- gas-phase ion-pair formation e⁻ + BMe2(OAc) → BMe(OAc)⁺ + CH3⁻ + e⁻: CCSD(T)//ωB97X-D3(BJ) (remark: not checked against measurements) thermodynamic threshold (T = 0 K) 10.00 eV
- gas-phase dissociative electron attachment e⁻ + SiMe2(OMe)2 → SiMe2(OMe) + OCH3⁻: CCSD(T)//ωB97X-D3(BJ) (remark: not checked against measurements) thermodynamic threshold (T = 0 K) 3.73 eV
- polar dissociation of an isolated MoO$_2$ClBr molecule to MoO$_2$Cl⁺ and Br⁻ by electron impact: CCSD(T)//ωB97X-D3(BJ) (remark: not checked against measurements; some of this molecule's thresholds have a large triples correction) thermodynamic threshold (T = 0 K) 9.60 eV
- Fe(C$_4$H$_6$)⁻ formation from gaseous Fe(C$_4$H$_6$)(CO) by electron-induced dipolar dissociation with loss of CO⁺, ligand: butadiene: ωB97M-V//ωB97X-D3(BJ) (remark: not checked against measurements; spin-contaminated; a ground state's spin is unsure) thermodynamic threshold (T = 0 K) 15.10 eV
- reaction RhF(CO)$_3$(g) + e⁻ → Rh(CO)$_3$⁻(g) + F(g): PBE0-D3(BJ)//ωB97X-D3(BJ) (remark: not checked against measurements) thermodynamic threshold (T = 0 K) 1.82 eV
- reaction TiBr$_3$(g) + e⁻ → TiBr$_2$(g) + Br⁻(g): ωB97M-V//ωB97X-D3(BJ) (remark: not checked against measurements) thermodynamic threshold (T = 0 K) 0.32 eV
- the gas-phase ion-pair formation e⁻ + (CH2SiH3)2 → SiH3CH2CH2⁺ + SiH3⁻ + e⁻, parent molecule: 1,4-disilabutane: B2GP-PLYP-D3(BJ)//ωB97X-D3(BJ) (remark: not checked against measurements) thermodynamic threshold (T = 0 K) 9.19 eV
- e + AlCl(SH) → Cl + Al(SH)+ + 2e (dissociative ionization, gas phase): CCSD(T)//ωB97X-D3(BJ) (remark: not checked against measurements) thermodynamic threshold (T = 0 K) 11.86 eV
- gas-phase dissociative electron attachment e⁻ + butyrolactone → C4H5O2 (SMILES O=C1[CH]CCO1) + H⁻, parent molecule: γ-butyrolactone: r2SCAN-D4//ωB97X-D3(BJ) (remark: not checked against measurements) thermodynamic threshold (T = 0 K) 3.08 eV
- gas-phase ion-pair formation e⁻ + Ru(allyl)Cl(CO)2 → Ru(allyl)Cl(CO)⁻ + CO⁺ + e⁻: ωB97M-V//ωB97X-D3(BJ) (remark: not checked against measurements) thermodynamic threshold (T = 0 K) 13.59 eV
- reaction VOBr$_2$(g) + e⁻ → VBr$_2$⁻(g) + O(g): B2GP-PLYP-D3(BJ)//ωB97X-D3(BJ) (remark: not checked against measurements) thermodynamic threshold (T = 0 K) 4.45 eV
- the gas-phase ion-pair formation e⁻ + Se(OH)(OMe) → Se(OMe)⁺ + OH⁻ + e⁻: ωB97M-V//ωB97X-D3(BJ) (remark: not checked against measurements) thermodynamic threshold (T = 0 K) 9.87 eV
- the gas-phase ion-pair formation e⁻ + IrO2Cl → IrO2⁺ + Cl⁻ + e⁻: CCSD(T)//ωB97X-D3(BJ) (remark: not checked against measurements; some of this molecule's thresholds have a large triples correction) thermodynamic threshold (T = 0 K) 10.25 eV
- polar dissociation of an isolated P(NH$_2$)$_2$ molecule to P(NH$_2$)⁺ and NH$_2$⁻ by electron impact: B2GP-PLYP-D3(BJ)//ωB97X-D3(BJ) (remark: not checked against measurements) thermodynamic threshold (T = 0 K) 10.05 eV
- RuBr(CO)$_4$ + Br⁺ + 2e⁻ channel in the electron ionization of gas-phase RuBr$_2$(CO)$_4$: r2SCAN-D4//ωB97X-D3(BJ) (remark: not checked against measurements) thermodynamic threshold (T = 0 K) 14.43 eV
- gas-phase TaO⁺ production via e⁻ + TaO(NH$_2$) → TaO⁺ + NH$_2$ + 2e⁻: B2GP-PLYP-D3(BJ)//ωB97X-D3(BJ) (remark: not checked against measurements) thermodynamic threshold (T = 0 K) 11.88 eV
- gas-phase dissociative ionization e⁻ + MgH(NHMe) → Mg(NHMe) + H⁺ + 2 e⁻: ωB97M-V//ωB97X-D3(BJ) (remark: not checked against measurements) thermodynamic threshold (T = 0 K) 16.54 eV
- the gas-phase ion-pair formation e⁻ + Ru(cod) → Ru⁻ + cod⁺ + e⁻, cod: 1,5-cyclooctadiene: r2SCAN-D4//ωB97X-D3(BJ) (remark: not checked against measurements; an atom's spin-orbit lowering may be too small) thermodynamic threshold (T = 0 K) 10.70 eV
- e + VBr$_2$ → Br + VBr+ + 2e (dissociative ionization, gas phase): CCSD(T)//ωB97X-D3(BJ) (remark: not checked against measurements) thermodynamic threshold (T = 0 K) 11.62 eV
- the gas-phase dissociative ionization e⁻ + ZnCl(acac) → Zn(acac) + Cl⁺ + 2 e⁻, acac: acetylacetonato: B2GP-PLYP-D3(BJ)//ωB97X-D3(BJ) (remark: not checked against measurements) thermodynamic threshold (T = 0 K) 17.43 eV
- gas-phase dissociative attachment (e + HfF$_2$(OH)$_2$ → OH⁻ + HfF$_2$(OH)): B2GP-PLYP-D3(BJ)//ωB97X-D3(BJ) (remark: not checked against measurements) thermodynamic threshold (T = 0 K) 4.02 eV
- the gas-phase ion-pair formation e⁻ + SiI(NMe2) → Si(NMe2)⁺ + I⁻ + e⁻: ωB97M-V//ωB97X-D3(BJ) (remark: not checked against measurements) thermodynamic threshold (T = 0 K) 6.32 eV
- reaction C$_2$F$_5$(g) + e⁻ → C$_2$F$_4$⁻(g) + F(g), parent molecule: pentafluoroethyl radical: B2GP-PLYP-D3(BJ)//ωB97X-D3(BJ) (remark: not checked against measurements) thermodynamic threshold (T = 0 K) 3.16 eV
- gas-phase dissociative electron attachment e⁻ + SH(OiPr) → SH + OiPr⁻: B2GP-PLYP-D3(BJ)//ωB97X-D3(BJ) (remark: not checked against measurements) thermodynamic threshold (T = 0 K) 0.77 eV
- gas-phase electron-impact dissociative ionization V(O)H$_3$ + e⁻ → VH$_3$⁺ (rearranged) + O + 2e⁻: PBE0-D3(BJ)//ωB97X-D3(BJ) (remark: not checked against measurements) thermodynamic threshold (T = 0 K) 12.70 eV
- gas-phase dissociative ionization e⁻ + MgH(tBu) → Mg(tBu) + H⁺ + 2 e⁻: ωB97M-V//ωB97X-D3(BJ) (remark: not checked against measurements) thermodynamic threshold (T = 0 K) 16.37 eV
- gas-phase dissociative electron attachment e⁻ + RuCpCl → RuCp⁻ + Cl: B2GP-PLYP-D3(BJ)//ωB97X-D3(BJ) (remark: not checked against measurements; a ground state's spin is unsure) thermodynamic threshold (T = 0 K) 4.62 eV
- the gas-phase ion-pair formation e⁻ + Ca(OH)2 → Ca(OH)⁺ + OH⁻ + e⁻: ωB97M-V//ωB97X-D3(BJ) (remark: not checked against measurements) thermodynamic threshold (T = 0 K) 8.35 eV
- gas-phase ion-pair formation e⁻ + W(NtBu)2(NMe2) → W(NtBu)(NMe2)⁻ + NtBu⁺ (rearranged) + e⁻: ωB97M-V//ωB97X-D3(BJ) (remark: not checked against measurements; a ground state's spin is unsure) thermodynamic threshold (T = 0 K) 10.57 eV
- gas-phase dissociative electron attachment e⁻ + GaMe3(NH3) → GaMe3⁻ + NH3: r2SCAN-D4//ωB97X-D3(BJ) (remark: not checked against measurements) thermodynamic threshold (T = 0 K) 0.74 eV
- reaction CFBr$_2$(g) + e⁻ → CFBr(g) + Br⁻(g): r2SCAN-D4//ωB97X-D3(BJ) (remark: not checked against measurements) thermodynamic threshold (T = 0 K) -1.13 eV
- gas-phase dissociative ionization e⁻ + NEtMe → CH3NCHCH3 + H⁺ + 2 e⁻, parent molecule: ethylmethylaminyl radical: r2SCAN-D4//ωB97X-D3(BJ) (remark: not checked against measurements) thermodynamic threshold (T = 0 K) 15.03 eV